DFT results

rhombohedral Ag3GeF7 (R3m, No. 160) (at the lattice parameters of Ag3TiF7) was studied in BEEF-vdW, where its calculated minimum vertical band gap equals 1.133 eV.
Within HSE06 hybrid DFT, Al2PAs (R3m) (-1.6% biaxial strain in the (10-10) plane) is found to have a calculated minimum vertical band gap of 2.890 eV, an energy relative to the unstrained structure of 6.052 meV atom⁻¹ and an average in-plane stress (tensile positive) of -2.803 GPa.